Calculated properties

We ran rVV10 on NbOIBr2 (C2) and found that its hole mass (harmonic mean over directions) is 1.777 m_e, its shear modulus (Hill average) is 11.82 GPa, its Young's modulus (Hill average) is 29.65 GPa and its Poisson's ratio (Hill average) is 0.255.